Computed values

## SiF3N(CH3)2_ad → SiF2N(CH3)2_ad + F_ad on IrSi (011) (Si-terminated, axes b < a < c)
rev-vdW-DF2 results
remark: the saddle is mainly another motion than the bond's breaking
Si-F distance in the transition state (breaking bond): 1.62 Å
magnitude of the transition state's imaginary frequency (rigid slab): 69 cm-1
net Bader charge on the adsorbate in the transition state: -0.27 e
zero-point correction to the forward barrier: -0.02 eV

## F transfer from adsorbed SiF4 to the Ni/Si-terminated NiSi(010) surface (unit cell with b < a < c) to give SiF3* and F*
rev-vdW-DF2 results
Si-F distance in the transition state (breaking bond): 1.71 Å
magnitude of the transition state's imaginary frequency (rigid slab): 129 cm-1
net Bader charge on the adsorbate in the transition state: -0.41 e
zero-point correction to the forward barrier: -0.04 eV

## SiF3N(CH3)2* → SiF2N(CH3)2* + F* step on the Si-terminated RhSi(011) slab (MnP prototype, axes b < a < c)
rev-vdW-DF2 results
remark: the saddle is mainly another motion than the bond's breaking
Si-F distance in the transition state (breaking bond): 1.64 Å
magnitude of the transition state's imaginary frequency (rigid slab): 64 cm-1
net Bader charge on the adsorbate in the transition state: -0.35 e
zero-point correction to the forward barrier: -0.02 eV

## the reaction SiF3I* → SiF2I* + F* on Si-terminated tetragonal WSi2(112)
rev-vdW-DF2 results
Si-F distance in the transition state (breaking bond): 1.78 Å
magnitude of the transition state's imaginary frequency (rigid slab): 88 cm-1
net Bader charge on the adsorbate in the transition state: -0.55 e
zero-point correction to the forward barrier: -0.04 eV

## F atom transfer from adsorbed SiF2N(CH3)2 to the Si-terminated NiSi2(111) surface, leaving SiFN(CH3)2*
rev-vdW-DF2 results
Si-F distance in the transition state (breaking bond): 2.02 Å
magnitude of the transition state's imaginary frequency (rigid slab): 152 cm-1
net Bader charge on the adsorbate in the transition state: -0.67 e
zero-point correction to the forward barrier: -0.04 eV

## the reaction SiF(CH3)2* → Si(CH3)2* + F* on Ru(0001)
rev-vdW-DF2 results
Si-F distance in the transition state (breaking bond): 2.47 Å
magnitude of the transition state's imaginary frequency (rigid slab): 163 cm-1
net Bader charge on the adsorbate in the transition state: -0.14 e
zero-point correction to the forward barrier: -0.04 eV

## *SiF2 → *SiF + *F on t-MoSi2(112) (tetragonal phase, Si-terminated)
rev-vdW-DF2 results
remark: the surface itself rearranges
Si-F distance in the transition state (breaking bond): 1.75 Å
magnitude of the transition state's imaginary frequency (rigid slab): 55 cm-1
net Bader charge on the adsorbate in the transition state: -0.39 e
zero-point correction to the forward barrier: -0.02 eV

## SiF4* ⟶ SiF3* + F* dissociation on the mixed Ru/Si-terminated (110) facet of RuSi (CsCl type)
rev-vdW-DF2 results
remark: DFT didn't follow the whole path
Si-F distance in the transition state (breaking bond): 2.13 Å
magnitude of the transition state's imaginary frequency (rigid slab): 120 cm-1
net Bader charge on the adsorbate in the transition state: -0.63 e
zero-point correction to the forward barrier: -0.05 eV

## SiF2N(CH3)2* ⟶ SiFN(CH3)2* + F* at the Ni-terminated (100) facet of δ-phase Ni2Si (lattice constants b < a < c)
rev-vdW-DF2 results
Si-F distance in the transition state (breaking bond): 2.31 Å
magnitude of the transition state's imaginary frequency (rigid slab): 157 cm-1
net Bader charge on the adsorbate in the transition state: -0.48 e
zero-point correction to the forward barrier: -0.03 eV

## SiF4(ads) → SiF3(ads) + F(ads) on Ti5Si3(0001) with mixed Si/Ti termination
rev-vdW-DF2 results
remark: the program warned about an electronic state; the barrier may be too low, as DFT didn't follow the whole path
Si-F distance in the transition state (breaking bond): 2.19 Å
magnitude of the transition state's imaginary frequency (rigid slab): 112 cm-1
net Bader charge on the adsorbate in the transition state: -1.32 e
zero-point correction to the forward barrier: -0.02 eV